β-hafnium molybdate, -1% biaxial strain in the (001) plane
functional: HSE
remark: doubtful: the cell may not be fully relaxed; without LO-TO splitting
highest zone-center phonon frequency: 1074 cm⁻¹